First-principles data

AlNiY in Pnma by PBEsol => mass per unit volume 5.49 g/cm³, E_compound − E_competing phases -14 meV atom⁻¹, electronic density of states at the Fermi level N(EF) 0.56 per eV per atom
Ni2CuSi in I4/mmm by RPA on RPBE's orbitals, for r²SCAN's lowest face => RPA surface energy 1.77 J m⁻²
BiSn2Pt3Hf2Lu in P-4m2, (001) slab by r²SCAN => E_vac − E_VBM 3.63 eV
Be2Co4NaAs2 in P4/mmm by r²SCAN => area-weighted mean surface energy from the Wulff construction 0.82 J m⁻², fractional area of the dominant set of symmetry-equivalent faces on the Wulff polyhedron 52 %, ECS flatness 2.74, equilibrium crystal shape (ECS) elongation 1, sphericity of the Wulff shape 0.79, formation energy E_f of 5 nm NPs -0.060 eV per atom
W25Re3GeAs in P4mm by r²SCAN => shear modulus of elasticity 147 GPa, modulus of elasticity 371 GPa
Rb5Ba4Ta4O16 in Cmmm by r²SCAN+rVV10 => calculated band-gap energy 0.00 eV
K4Li8Bi3Sb in Pm-3m by HSE06 => calculated band-gap energy 1.46 eV
BeNi2V in P63/mmc by PBEsol => mass per unit volume 6.83 g/cm³, E_compound − E_competing phases 167 meV atom⁻¹, electronic density of states at the Fermi level N(EF) 0.90 per eV per atom
CaSnP2O8 in C2/m, (112) slab by r²SCAN => γ_surf 0.97 J m⁻²
Ruddlesden-Popper TiSr2O4 in I4/mmm by r²SCAN => mass per unit volume 5.01 g/cm³, E_compound − E_competing phases -11 meV atom⁻¹, crystal binding energy relative to isolated atoms 6.14 eV per atom [expt.: density = 4.7 g/cm³]
Tl3SbTe3 in P213 by r²SCAN+rVV10 => compression modulus 21 GPa
AlCa2SrO4F in I4/mcm by r²SCAN+U, scaled to measurement => Mn²⁺ emission energy (r2SCAN+U) 1.94 eV
LiBa2BiTe in P63/mmc, (10-11) surface by r²SCAN+rVV10 (remark: may be polar) => γ_surf 0.68 J m⁻²
AlBe3AsTe3 in P3m1 by r²SCAN+rVV10 => mass per unit volume 4.69 g/cm³, E_compound − E_competing phases 21 meV atom⁻¹, crystal binding energy relative to isolated atoms 3.72 eV per atom
SnZr2 in Pnma, (011) slab by r²SCAN => work function 4.11 eV
Zn2SiO4 in Pbca, hydrogen at an interstitial site by the study of a defect (r²SCAN, against HSE06's band edges) => energy of formation of the defect with the Fermi energy at the gap centre, in the growth limit that favours it 0.14 eV